With HSE06 on r²SCAN geometries, we obtain for a Ga atom (neighbours O at 1.77, 1.87, 1.88 and 1.89 Å; nearest metal Ga at 2.79 Å; 7.16 Å from the defect) at an O vacancy holding one H (charge 0; as H on metal; the missing O was bonded to 3 Ga; nearest metals Ga at 2.0 Å, Ga at 2.1 Å, Ga at 2.1 Å, Ga at 3.0 Å and Ga at 3.2 Å) in amorphous Ga2O3 (a-Ga2O3) (remark: a learned potential made the glass; this form is never the stable one in HSE06) a site-projected s spin magnetisation (PAW sphere) of 0.002 electrons, a l = 1 projected spin population in the atom's PAW augmentation sphere of 0.002 electrons and an atomic d spin population ρd within the PAW radius of 0.000 electrons.

Calculations on an O atom (neighbours Ga at 1.84 Å (which has 3 O), Zn at 1.99 Å (4 O), In at 2.04 Å (4 O); 3.5 Å from the defect) at an O vacancy holding one H (charge 0; as H on metal; the missing O was bonded to 2 In, 1 Ga and 1 Zn; nearest metals Zn at 1.7 Å, Ga at 1.9 Å, In at 2.3 Å, In at 2.6 Å and In at 3.9 Å) in InGaZnO4 (amorphous, low density, 5.24 g/cm³) with HSE06 on r²SCAN geometries (remark: a learned potential made the glass; this form is never the stable one in HSE06) yield a site-projected s spin magnetisation (PAW sphere) of 0.008 electrons and a l = 1 projected spin population in the atom's PAW augmentation sphere of 0.056 electrons.